DFT results

* CsPbBrCl$_2$ (space group P4/mmm): GGA-PBEsol density 4.396 g/cm³, mean distance to the nearest neighbour 3.066 Å, mean distance from Br to its 2 nearest neighbours 2.945 Å, mean distance from Cl to its 2 nearest neighbours 2.806 Å
* ordered AgBr$_{0.5}$I$_{0.5}$ (space group R3m): TPSS calculated band gap 1.27 eV